First-principles data

[DFT (PBEsol)] Hg3S5Se3Zn5 (space group P3m1, no. 156), under biaxial strain of -2.4% in the (0001) plane: atomic volume = 21.8 Å3/atom
[HSE06 hybrid DFT] scandium indium aluminum oxide ScIn2AlO6 (space group C2/m, no. 12): atomic volume = 11.0 Å3/atom
[DFT (PBEsol)] gold copper gallium selenide AuCuGa2Se4 (space group I-4, no. 82): atomic volume = 22.8 Å3/atom
[PET-OMat-S (machine-learned potential)] intermetallic Hf6CdAg5 (space group Cmm2, no. 35): atomic volume = 19.9 Å3/atom